Crystal & Space group & System & Functional & Remark & ²⁹Si isotropic hyperfine coupling constant [MHz] & Axial component b of the ²⁹Si hyperfine tensor (A∥ = a + 2b) [MHz] \\
\hline
4H-SiC & - & B-vacancy pair (B$_{\mathrm{Si}}$–V$_{\mathrm{C}}$), 4H polytype, charge 0, spin 1/2, on the hexagonal site of C and the quasi-cubic site of Si, about Cs symmetry, nucleus: Si with 4 C at 1.88 Å, 3.04 Å from the atom with the most spin, mean of 2 alike & DD-PBE0 on HSE06 geometries & the isotropic part lacks core polarization & -25.5 & -2.13 \\
diamond cubic Si & Fd-3m & Al on Si's site next to interstitial Ni, charge 0, spin 1/2, about Cs symmetry, nucleus: Si with 1 Ni at 2.31 Å, 3 Si at 2.34 to 2.37 Å and 1 Al at 2.56 Å, 2.31 Å from the atom with the most spin, mean of 2 alike & r²SCAN on HSE06 geometries & the isotropic part lacks core polarization & -10.7 & -11.3 \\
α-quartz SiO$_{2}$ & P3$_{2}$21 & Mg dopant on a Si site, charge -1, spin 1/2, about C1 symmetry, nucleus: Si with 4 O at 1.56 to 1.64 Å, 3.65 Å from the atom with the most spin & PBEsol on HSE06 geometries & HSE06, which gave the structure, may spread the hole too far; the isotropic part lacks core polarization & 4.09 & -0.26 \\
β-Si3N4 & P63/m & Si on N's site next to a vacancy of N, charge -1, spin 1/2, on the N site with 3 Si at a mean 1.74 Å and the N site with 3 Si at a mean 1.74 Å, about C1 symmetry, nucleus: Si with 3 Si at 2.17 to 2.21 Å, part of the defect, 2.54 Å from the atom with the most spin & PBEsol on HSE06 geometries & this charge is never the stable one; the isotropic part lacks core polarization & -140 & 3.10 \\